| Crystal | Case | Theory | Remark | Result |
|---|---|---|---|---|
| amorphous SiO2 with 4.1 OH per nm² | reaction [C2H3O2]* + MoO2Cl2 → Cl* + [C2H3O2]MoO2Cl at a full inhibitor layer of acetic acid (bound by AcOH + OH* → C2H3O2* + H2O; 3.4 per nm²), 1.45 nm² cell | ωB97M-V//r²SCAN+rVV10 | not checked against measurements; one patch of a glass that a learned potential made; the by-product is still bonded; the slab has a lower form | energy of the byproduct-bound intermediate relative to the separated reactants 0.20 eV |
| the reaction H2* + Br* → HBr* + H* on Mo(111) | - | r²SCAN+rVV10//rev-vdW-DF2 | not checked against measurements | reaction energy E_rxn, non-interacting separate adsorbates 1.73 eV |
| a-InGaZnO4 slab with 6.9 surface OH per nm² | reaction [C6H6N]* + HfCl4 → Cl* + [C6H6N]HfCl3 at a full inhibitor layer of aniline (bound by aniline + OH* → C6H6N* + H2O; 4.3 per nm²), less one molecule per cell,, in-plane cell area 1.16 nm² | optB88-vdW//r²SCAN+rVV10 | not checked against measurements; one patch of a glass that a learned potential made; the separated products may be too high; the slab has a lower form | ΔE_rxn (separated reactants → separated products) 0.63 eV |
| clean (0001) facet of Ru | reaction ethanedithiol → C2H5S2* + H* (by C-H scission; ethanedithiol = 1,2-ethanedithiol), in-plane cell area 1.01 nm² | r²SCAN+rVV10 | not checked against measurements | ΔEr for forming the adsorbed products from the non-interacting reactants, with the surface annealed -3.56 eV |
| H2* → 2 H* on Ir(211) | - | rev-vdW-DF2 | not checked against measurements | reaction energy E_rxn, non-interacting separate adsorbates -1.48 eV |
| H-passivated GaN(0001), except at the reaction site | reaction NH2* + H* → NH3(g) (recombinative desorption) at two neighbouring top atoms (In-NH2 and Ga-H), fractional H surface coverage 0.75, slab supercell with 1.05 nm² surface area per side | rev-vdW-DF2//r²SCAN+rVV10 | not checked against measurements; the surface rearranged as it relaxed | reaction energy with products at infinite separation 1.75 eV; ΔEr to the adsorbed product state, prior to desorption 0.10 eV; energy cost of desorbing the gaseous product from the surface 1.66 eV |
| clean (110) facet of W | reaction MoF6 → MoF5* + F* at a full inhibitor layer of pyridine (bound by pyridine → C5H4N* + ½ H2; 4.7 per nm²), in-plane cell area 1.48 nm² | optB88-vdW//r²SCAN+rVV10 | not checked against measurements; other bonds change too; the inhibitors move aside, over an unknown barrier | adsorbed-product state energy with respect to the isolated reactants -0.88 eV |
| a-HfO2 slab with 6.7 surface OH per nm² | reaction O-H* + HfCl4 → O-HfCl3* + HCl at a full inhibitor layer of hexanethiol (bound by HexSH + OH* → C6H13S* + H2O; 4.2 per nm²), less one molecule per cell,, in-plane cell area 1.19 nm² | optB88-vdW//r²SCAN+rVV10 | not checked against measurements; one patch of a glass that a learned potential made; the separated products may be too high | ΔE_rxn (separated reactants → separated products) -0.92 eV |
| CF2* dissociation to CF* + F* at the (0001) surface of cobalt | - | rev-vdW-DF2 | not checked against measurements | reaction energy E_rxn, non-interacting separate adsorbates -1.28 eV |
| splitting of Ni(CH2CHCH2)2* into Ni(CH2CHCH2)* + CH2CHCH2* on the mixed nickel/silicon-terminated NiSi(111) surface | - | RPBE//rev-vdW-DF2 | this method puts whole depositions too far uphill | reaction energy E_rxn, non-interacting separate adsorbates -1.55 eV |
| the reaction CCHCHCHCCHCHC* → CHCHCHC* + CCHCHC* on Rh(111) | - | optB88-vdW//rev-vdW-DF2 | not checked against measurements | reaction energy E_rxn, non-interacting separate adsorbates 0.35 eV |
| fluorinated (-111) facet of m-ZrO2 carrying 18.0 F per square nanometre | ligand transfer F* + Si(CH3)4 → CH3* + SiF(CH3)3, which hands CH3 to a top Zr atom (originally bonded to 5 F and 3 O), 1.33 nm² slab cell | HSE06-D3(BJ)//r²SCAN+rVV10 | not checked against measurements; other bonds change too; the starting site has a lower form; the surface is metastable, as it has a lower form | reaction energy with products still adsorbed, relative to the separated reactants 0.02 eV |
| bond-breaking step that turns adsorbed SiFI3 into adsorbed SiI3 plus fluorine adatom on Co/Si-terminated CoSi(100) | - | optB88-vdW//rev-vdW-DF2 | not checked against measurements | reaction energy E_rxn, non-interacting separate adsorbates 0.20 eV |
| reaction Ta((CH3)3CN)(N(CH3)2)2(NH2)* → Ta((CH3)3CN)(HN(CH3)2)(N(CH3)2)(NH)* on N-terminated ε-TaN(10-11) | - | optB88-vdW//rev-vdW-DF2 | this method puts whole depositions too far uphill | reaction energy E_rxn, non-interacting separate adsorbates -0.43 eV |
| ligand-elimination step CuI* + B* → Cu* + BI* on Cu(111) | - | RPBE//rev-vdW-DF2 | this method puts whole depositions too far uphill | reaction energy E_rxn, non-interacting separate adsorbates -0.59 eV |
| the reaction SiH2CH3* → SiHCH3* + H* on Si-terminated NiSi2(111) | - | RPBE//rev-vdW-DF2 | not checked against measurements | reaction energy E_rxn, non-interacting separate adsorbates 0.12 eV |
| clean C54-TiSi2(001) surface | reaction Ru(tmm)(CO)3 → Ru(tmm)(CO)2* + CO* (Ru(tmm)(CO)3 = tricarbonyl(trimethylenemethane)ruthenium) at a full inhibitor layer of trimethoxy(propyl)silane (bound by Si(nPr)(OMe)3 → SiC5H13O2* + CH3O*; 1.3 per nm²), in-plane cell area 1.57 nm² | rev-vdW-DF2//r²SCAN+rVV10 | not checked against measurements; the inhibitors move aside, over an unknown barrier; the slab has a lower form | adsorbed-product state energy with respect to the isolated reactants -1.14 eV |